Crystal & Symmetry & Functional & E_f [eV atom⁻¹] & expt. \\
\hline
Ti5AlSb2 & I4/mcm & DFT-r2SCAN & -0.57 & - \\
Ga2Al2SeS5 & Cm & optB86b-vdW & -0.86 & - \\
Cs2PdCd6 & C2/m & r2SCAN+rVV10 & -0.10 & - \\
LiMg2MnH6 & Fm-3m & DFT-r2SCAN & -0.26 & - \\
AcIr2Al3 & P6/mmm & DFT-PBE & -0.68 & - \\
Na2SrCl4 & Pbam & r2SCAN+rVV10 & -2.41 & - \\
Ca2BiI & C2/c & r2SCAN+rVV10 & -1.37 & - \\
Ca3O2(OH)2 & R-3m & DFT-r2SCAN & -2.54 & - \\
ZrCl & P-3m1 & optB86b-vdW & -1.42 & ZrCl (R-3m): formation enthalpy = -63 kcal/mol (single crystal, 298.15 K) \\
fluorite-type AuIn2 & - & DFT-PBE & -0.24 & formation enthalpy = -18 kcal/mol (298.15 K) \\
InHfS2 & R-3m & DFT-r2SCAN & -1.30 & - \\
NbSe3 & P21/m & vdW-DF-cx & -0.70 & - \\
K2LuYO4 & P2/m & DFT (LDA) & -3.09 & - \\
CeBe2N2 & I4/mmm & DFT-r2SCAN & -1.15 & - \\
Ba2SrPt2 & R-3 & DFT-r2SCAN & -0.80 & - \\
BaTi2Rh2 & I4/mmm & DFT-r2SCAN & -0.46 & - \\
BaAc2MgO5 & I4/mcm & DFT-r2SCAN & -3.24 & - \\
Mg2Pt2BiSb & P21/m & DFT-r2SCAN & -0.49 & - \\
Li2HfO3 & C2/c & DFT-r2SCAN & -3.01 & formation enthalpy = -1774 kJ/mol (monoclinic, 298 K) \\
cubic BaSnO3 & - & r2SCAN+rVV10 & -2.56 & - \\
LiBiO2 & P4/nmm & HSE06+D3 & -1.48 & - \\
NaTl2F4 & C2/m & r2SCAN+rVV10 & -2.25 & - \\
MgInAlO4 & Imma & r2SCAN+rVV10 & -2.72 & - \\
LiLa2VO6 & R-3 & DFT-r2SCAN & -3.19 & - \\
YZr2W3Re3 & P-3m1 & DFT-r2SCAN & -0.21 & - \\
Li2ZrCl6 & R-3 & r2SCAN+rVV10 & -2.17 & - \\
matlockite-type PbIF & - & r2SCAN+rVV10 & -1.69 & - \\
Mg2IrH7 & Fm-3m & DFT-r2SCAN & -0.22 & - \\
LiBiWO6 & P312 & r2SCAN+rVV10 & -1.75 & - \\
Pd4Pb & I4/m & DFT-r2SCAN & -0.24 & - \\
Ge2N2S & Cmc21 & DFT-HSE06 & -0.14 & - \\
PrRh2P2 & P4/nmm & DFT-r2SCAN & -1.21 & - \\